Calculated properties

Formula, System, Functional, A(¹³C) principal value (smallest in magnitude) [MHz], Middle principal component of the carbon-13 HFC tensor (ordered by magnitude) [MHz], Largest-magnitude principal value of the ¹³C hyperfine tensor [MHz], Core-polarization contribution to the ¹³C isotropic hyperfine coupling constant [MHz]
4H-SiC, "Mg_Si–Si_C, 4H polytype, charge -1, spin 1/2, on the quasi-cubic site of C and the quasi-cubic site of Si, about C3v symmetry, nucleus: C with 4 Si at 1.92 to 1.95 Å and 1 Mg at 2.41 Å, 4.82 Å from the atom with the most spin", hybrid DFT (HSE06), 20.5, 20.5, 21.4, 0.46